Calculated properties

1. Al2Cl8CsHg (R-3): HSE06 theoretical smallest valence-to-conduction band separation at the same k-point 3.63 eV, theoretical energy gap including spin-orbit interaction 1.17 eV